Computed values

1. a-In-Zn-O (cation ratio In:Zn = 1:5), H atom (neighbours Zn at 1.67 Å (which has 3 O), In at 2.22 Å (4 O); nearest O at 2.82 and 2.96 Å) at an O vacancy holding one H (charge 0; as H on metal; the missing O was bonded to 2 In and 1 Zn; nearest metals Zn at 2.0 Å, In at 2.1 Å, In at 2.6 Å, Zn at 2.8 Å and Zn at 3.0 Å): LAK on r2SCAN geometries (remark: a learned potential made the glass; it may ionize in a larger cell; this form is never the stable one in HSE06) l = 0 component of the spin population in the atom's PAW augmentation sphere 0.031 electrons
2. substitutional sodium on an molybdenum site in a-Mo2C, arithmetic mean over sites: r2SCAN meta-GGA (remark: a learned potential made the glass) Bader charge on the Na atom 0.74 e, Bader region volume of the Na atom 6.5 Å3, magnetic moment of the sodium atom, m(Na) 0 μ_B, shortest interatomic distance from Na 2.34 Å
3. a bilayer of GaSe-type In2SSe (S-In-In-Se from the bottom) on GaSe-type In2SSe (Se-In-In-S from the bottom) sliding from AbbA BccB to AbbA CaaC stacking, sites lettered from the bottom, anions in capitals: optB86b-vdW (remark: not checked against measurements; sensitive to the choice of valence shells) binding energy between the layers 19.08 meV/Å², activation energy for interlayer sliding 23.14 meV per unit cell, sliding energy barrier per unit area 1.717 meV/Å², maximum interlayer shear stress 381 MPa
4. Cl_O in amorphous In-Ga-Zn-O (In:Ga:Zn = 2:3:1), averaged across sites: DD-PBE0 + transition-state theory with r2SCAN prefactors (remark: a learned potential made the glass; not checked against measurements; a lower hop is often missed; one hop doesn't show how mobile it is) lg of the lowest-barrier Cl migration-hop rate in s⁻¹, charge +1, at 100 °C -4.1, lg of the lowest-barrier Cl migration-hop rate in s⁻¹, charge +1, at 250 °C 0.9, lg of the lowest-barrier Cl migration-hop rate in s⁻¹, charge +1, at 400 °C 3.7
5. hexagonal La2O3 (P-3m1), Al on La's site next to Y on La's site, charge +1, spin 1/2, about C1 symmetry, nucleus: Al with 4 O at 1.80 to 1.81 Å, part of the defect, 3.58 Å from the atom with the most spin: r2SCAN on HSE06 geometries (remark: a lower, rearranged state exists) ²⁷Al quadrupolar coupling constant 8.06 MHz, Voronoi spin population of the atom -0.001 electrons
6. W (Pm-3n), vacancy-assisted Cd migration, substituting for W, as a complex with a vacant W site: RPBE on r2SCAN geometries (remark: the same calculation in r2SCAN missed its lab check on differences between solutes) Ea for diffusion, equilibrium cv 5.87 eV, Q at fixed vacancy concentration 2.40 eV
7. the aqueous equilibrium [ScCl2(H2O)5]⁺ ⇌ [ScCl2(OH)(H2O)3] + H2O + H⁺: ωB97M-V/SMD//B3LYP-D4 with 12 explicit outer waters (remark: this method missed its lab check; the method's mean absolute error on like measurements is 1.6 log units; a species may have a lower form) −log Ka at 25 °C 6.1, ΔrG° at 25 °C 34.6 kJ mol⁻¹
8. Nb diffusion along the Σ17 (530)[001] symmetric tilt grain boundary in bcc Mo: DFT (PBEsol) (remark: the same calculation in r2SCAN missed its lab check; may depend on the cell's width) activation energy in the easiest direction minus the bulk value -1.18 eV, activation energy in the easiest direction minus the bulk value, plus the segregation energy -1.35 eV
9. displacement of H2O from [Al(H2O)6]³⁺ by C6H15NO3 to form [Al(C6H15NO3)(H2O)5]³⁺ in aqueous solution, ligand, in any protonation state: triethanolamine: r2SCAN-D4/SMD//B3LYP-D4 with no outer waters (remark: the same calculation in ωB97M-V/SMD missed its lab check; the method's mean absolute error on like measurements is 10.1 log units) log10 of the association constant at 25 °C 14.2
10. dissociation of adsorbed H2 into 2 adsorbed H on Ru(10-15) precovered with 2.4 ethylbenzene per nm², 1.69 nm² cell, PhEt: ethylbenzene: harmonic transition-state theory on r2SCAN+rVV10//rev-vdW-DF2 (remark: the same calculation in rev-vdW-DF2 missed its lab check on clean surfaces' barriers; an adsorbed state may be short-lived; it may split as it lands; getting through the layer probably has a higher barrier; no saddle, as the path falls straight to the products) base-10 logarithm of the forward reaction rate constant in s⁻¹ at 200 °C 11.5, base-10 logarithm of the forward reaction rate constant in s⁻¹ at 300 °C 11.4, base-10 logarithm of the forward reaction rate constant in s⁻¹ at 400 °C 11.3
11. Cu2O (Pn-3m), H interstitial, spin-polarized, total moment 1 μB at charge state 0 and 0 μB at charge state -1, not the lowest-energy structure but a metastable one at charge state -1: HSE06 hybrid DFT configuration-coordinate difference ΔQ between the q = 0 and q = -1 equilibrium geometries 2.34 amu^½ Å, largest single-atom relaxation between charge states 0 and -1 0.09 Å
12. a-Ga-Zn-O (cation ratio Ga:Zn = 1:5), Zn atom (bonded to 5 O at 1.99 to 2.14 Å), quenched, defect-free, sample ID 5: HSE06 on r2SCAN geometries (remark: such values missed their lab check; a learned potential made the glass) ⁶⁷Zn quadrupole coupling constant (C_Q) 19.1 MHz
13. hydroxylated α-Al2O3(0001), with 15.3 bridging OH per nm², reaction O-H* + YCp3 → O-Y(C5H5)2* + CpH (first ligand exchange), 1.37 nm² cell: r2SCAN+rVV10 E_HOMO (slab, vs. vacuum, before reaction) -5.57 eV, slab ε_LUMO referenced to the vacuum level (before reaction) -0.60 eV, E_HOMO (slab, vs. vacuum, after reaction, any gas product removed) -5.08 eV, slab LUMO energy relative to vacuum after the reaction step (any gaseous product removed) -1.83 eV
14. HfO2 + 6.25 at.% La (cation basis), orthorhombic Pbca, antipolar, with 1.56% of O sites empty to balance the dopant charge, +2% biaxial strain relative to the polar phase's (111) plane, lowest-energy orientation for this phase, one Hf30La2O63 SQS cell: r2SCAN+rVV10 volume per cation 34.35 Å3, mean biaxial stress (tension positive) 6.0 GPa
15. NiSi (Pnma), interstitial Nb diffusion, short axis b, intermediate axis a, long axis c: r2SCAN meta-GGA (remark: not checked against measurements) energy of the true interstitial relative to the lowest-energy configuration, in which it occupies a host site 1.37 eV
16. ZrSiO4 (I41/amd), H interstitial, charge 0, spin 1/2, about C1 symmetry, nucleus: O with 1 H at 0.99 Å, 1 Si at 1.69 Å and 2 Zr at 2.32 to 2.46 Å, 2.32 Å from the atom with the most spin: r2SCAN on HSE06 geometries (remark: this charge is never the stable one; in a test radical the isotropic part was over 25% off the all-electron value) ¹⁷O Fermi contact term 0.41 MHz, anisotropic ¹⁷O hyperfine coupling constant b (A∥ = a + 2b) -0.90 MHz
17. Al2SbAs (P-4m2), Zn on Al's site, an ordered alloy: HSE06 hybrid DFT shortest Zn–As bond length, q = 0 2.47 Å, Zn dopant offset from the lattice site at q = 0 0.12 Å, shortest Zn–As bond length, q = -1 2.50 Å, Zn dopant offset from the lattice site at q = -1 0.02 Å
18. silicon (100)-(2×1) with a single fluorine on each dimer atom, etch step (*Si)GeF3 → *SiF + GeF2(g) (GeF2 leaving; once the site has reacted with 2 F2; Ge in place of the reacting Si atom), 1.18 nm² surface cell: transition-state theory on rev-vdW-DF2//r2SCAN+rVV10 (remark: r2SCAN+rVV10 missed its lab check on barriers) log10 k for crossing the barrier at 25 °C (k in s⁻¹) -2.5, log10 k for crossing the barrier at 250 °C (k in s⁻¹) 4.2, log10 k for crossing the barrier at 600 °C (k in s⁻¹) 7.8
19. bare GaN(10-10), surface Ga atom (bonded to 3 N, and to S of the adsorbate; 0.1 Å below the adsorbate-free surface's top heavy atom) beside intact adsorbed EtSH, coverage 1.01 per nm²: r2SCAN ΔSCF on r2SCAN+rVV10 geometries (remark: its lab check passed, but had no case like this; at best metastable, as a reacted form is lower) EB(Ga 2p3/2) − EB(substrate Ga 2p3/2) 0.38 eV, initial-state term of ΔEB(Ga 2p3/2) relative to the substrate line 0.37 eV, final-state contribution to the Ga 2p3/2 core-level shift relative to the substrate peak 0.01 eV
20. W on Zn's site with added H near the interface of amorphous HfO2 on amorphous InGaZn4O7, 2.7 Å into the amorphous InGaZn4O7 from interface 1: HISS (remark: one site in one model; includes a wider rearrangement of the stack; not checked against measurements) H binding energy with EF at the conduction band edge of a-InGaZn4O7 (free-atom reference, positive = bound) 3.28 eV
21. antipolar o-ZrO2 (001) film (Pbca, freestanding, 6 cation layers thick), indices referred to a 10.1 × 5.3 × 5.1 Å cell, clean surfaces, 2 Al substituting for Zr and 1 O vacancy per 53 Å² surface cell, dopants in the second cation layer from the surface: LDA on r2SCAN+rVV10 geometries (remark: the same calculation in r2SCAN+rVV10 missed its lab check; includes a lasting rearrangement of the host; the doped film is only metastable with the dopants in the middle; includes a rearrangement of a face with the dopants in the middle) Al segregation energy with respect to the middle of the slab (negative values favor segregation) -0.760 eV per Al
22. m-HfO2(001) on a-SiO2, Si atom (bonded to 4 O at 1.61 to 1.63 Å; 2.3 Å from the defect's centre; 4.2 Å into the amorphous SiO2 from the interface) at an O vacancy (charge +2; 6.2 Å into the amorphous SiO2 from the interface) in a stack: r2SCAN ΔSCF on HSE06 geometries (remark: atoms' shifts narrowly missed their lab check; one small model of the interface; includes a wider rearrangement of the stack; not converged with the cell's size; the frozen core made Si's shifts 12% too large in test molecules) Si 2p core-electron binding energy shift (ΔCEBE), zeroed at the interior average of the amorphous SiO2 film without the defect 0.39 eV
23. HfO2 (Pca21), Sr atom occupying a Hf lattice site, charge -1, spin 1/2, about C1 symmetry, nucleus: Hf with 7 O at 2.02 to 2.27 Å, 4.0 Å from the atom with the most spin: r2SCAN on HSE06 geometries (remark: this charge is never the stable one; the electron may be partly the host's own) Voronoi spin population of the atom 0.008 electrons
24. B1 MgO, complex formed by a Ti atom occupying a Mg lattice site and a Mg vacancy defect, charge +2, spin 1, about C2v symmetry, nucleus: Ti with 6 O at 1.88 to 2.10 Å, part of the defect, 4.58 Å from the atom with the most spin: DD-PBE0 on HSE06 geometries (remark: transition-metal guests' couplings missed their lab check; HSE06, which gave the structure, may spread the hole too far) A_iso(⁴⁷Ti) -0.04 MHz, axial component of the ⁴⁷Ti hyperfine tensor, (A∥ − a_iso)/2 -0.03 MHz
25. GaSb (F-43m), recoiling Ga atom, bonded to 4 Sb, 144-atom cell at 0 K, kicked about 3° off [100], 53° from pointing at a bonded neighbour, on a line that passes 2.0 Å from the Sb atom 4.7 Å ahead, one trajectory after a recoil of 13.1 eV: r2SCAN molecular dynamics distance of the primary knock-on atom (PKA) from its initial position at 6.76 fs 0.40 Å, distance of the primary knock-on atom (PKA) from its initial position at 8.67 fs 0.52 Å, distance of the primary knock-on atom (PKA) from its initial position at 12.59 fs 0.74 Å, distance of the primary knock-on atom (PKA) from its initial position at 18.79 fs 1.07 Å, distance of the primary knock-on atom (PKA) from its initial position at 25.42 fs 1.41 Å, distance of the primary knock-on atom (PKA) from its initial position at 39.62 fs 2.08 Å
26. the aqueous cleavage of the Si-O bond of SiF3-OGa(OH)2(H2O) (a cluster model of a silicate of Ga) by OH⁻, 3 further explicit waters, etchant at 1 mol/L, associative path: PBE0-D3(BJ)/SMD//B3LYP-D4 (remark: this method missed its lab check; the change with temperature is unreliable; the vibrations don't confirm a saddle; the metal has fewer neighbors than in many solids, so may react far more easily than its film; the metal may hold too few waters; forms with a further bridge, which can be much lower, were left out) log₁₀(k_TST/s⁻¹) per bond (80 °C, [etchant] = 1 M) 8.2
27. second TS in the oxidation of the Si-Si linkage of the Si(SiH3)F2-SiH3 Si cluster by H2O2 in aqueous solution, 1 further explicit water, etchant at 1 mol/L, multistep oxidation; at this point: H transfer: B3LYP-D4/C-PCM Si–Si(leaving group) distance 2.354 Å, imaginary-mode frequency νi (magnitude) 370 1/cm
28. DB_Ge (Ge2O back-bond configuration) with added Cl near the GeO2/Ge(001) interface, 0.8 Å from interface 1 on the Ge side: HSE06 hybrid DFT (remark: one site in one model; shallow levels aren't counted; a lower structure may be missing) stable charge state throughout the Ge band gap 0.00 e
29. alpha-quartz SiO2 (P3221), C on O's site next to S on O's site, charge +1, spin 1/2, about C1 symmetry, nucleus: Si with 3 O at 1.58 to 1.60 Å and 1 S at 2.27 Å, 3.61 Å from the atom with the most spin: PBEsol on HSE06 geometries Voronoi spin population of the atom 0.051 electrons
30. SiH2Br(ads) → SiHBr(ads) + H(ads) on Si-terminated Mo5Si3(110): rev-vdW-DF2 (remark: not checked against measurements) reaction energy at infinite separation of the adsorbed species -0.08 eV
31. (In, Cl) co-doped rutile TiO2 with 1 In replacing Ti and 1 Cl replacing O in 16 formula units, lowest in energy of the arrangements tried, relaxed to σij = 0, Cm space group: DFT (PBEsol) (remark: not checked against measurements; the rutile cell can't hold a distortion that may lower it) lowest non-acoustic phonon frequency at the gamma point (48-atom cell, LO-TO splitting omitted) 43 1/cm, ω_max(Γ) (optical modes, 48-atom cell, no LO-TO splitting) 816 1/cm
32. zinc-blende GaAs (F-43m), Cl atom occupying an As lattice site, total magnetization (μB): 1 for q = +1, 0 for q = 0: r2SCAN meta-GGA (remark: one charge is never the lowest (negative U); this method missed its lab check) (0/+) CTL above the VBM 0.73 eV, (0/+) CTL below the CBM 0.23 eV